Computed values

compound & system & functional & remark & result \\
\hline
B at the Σ11 [11̄0] symmetric tilt grain boundary with (113) boundary plane in fcc Rh & interstitial site, solute coverage 2.78 atoms/nm² & r2SCAN & - & shortest B-Rh contact 2.08 Å; QTAIM (Bader) atomic charge of the B solute 0.21 e; dilation normal to the GB plane relative to the clean GB 0.11 Å \\
amorphous In-Zn oxide (In:Zn = 1:5) & Zn atom (neighbours O at 1.91, 1.94, 1.99 and 2.00 Å; nearest metal Zn at 2.88 Å; 5.05 Å from the defect) at an O vacancy (charge +1; the missing O was bonded to 4 Zn; nearest metals Zn at 1.9 Å, Zn at 1.9 Å, Zn at 2.0 Å, Zn at 2.1 Å and Zn at 3.5 Å) & r2SCAN & a learned potential made the glass; it may ionize in a larger cell; this form is never the stable one in HSE06 & atomic s spin population ρ_s in the PAW sphere 0.004 electrons; p component of the local spin magnetization in the PAW sphere 0.005 electrons; d spin density integrated over the atom's PAW sphere 0.003 electrons \\
oxygen vacancy near the a-Al₂O₃/a-InGa₃Zn₂O₈ interface & a-InGa₃Zn₂O₈ side, 2.4 Å from interface 1, local coordination 2 Ga + 2 Zn & TASK & one site in one model; includes a wider rearrangement of the stack; not converged with the cell's size; a lower structure may be missing; the same calculation in HSE06 missed its lab check & defect effective U parameter centered on charge state +1 -1.16 eV \\
amorphous indium gallium oxide with an atomic In:Ga ratio of 1:2 & O atom (bonded to 1 In and 2 Ga; 3.18 Å from the defect) at an O vacancy (charge 0; the missing O was bonded to 1 In and 2 Ga; nearest metals Ga at 1.6 Å, Ga at 1.8 Å, In at 2.2 Å, Ga at 3.2 Å and Ga at 3.5 Å) & r2SCAN & not checked against measurements; a learned potential made the glass; with the core hole its sign may differ & initial-state contribution to the O 1s binding energy shift from the average over O atoms in the defect-free film 0.40 eV; change in the atom's initial-state O 1s binding energy on introducing the defect 0.10 eV \\